compound; theory; remark; electron barrier height [eV]; hole barrier height [eV]
hexagonal TaB2(10-12) deposited on orthorhombic Ba2In2O5(100); r2SCAN+rVV10 with HSE06 band edges; this method failed a lab check: a barrier's change between two metals on one substrate; -0.64; 2.82
Hf3Rh5 in contact with ZnO(0001); r2SCAN with HSE06 band edges; this method failed its lab check; -0.84; 3.34